DFT results

AlNbO3 [P-6m2]
functional: r²SCAN+rVV10
E_form: -2.98 eV atom⁻¹

sodium strontium nitride Na₂Sr₂N [P3̄m1, no. 164]
functional: DFT (r2SCAN)
E_form: -0.40 eV atom⁻¹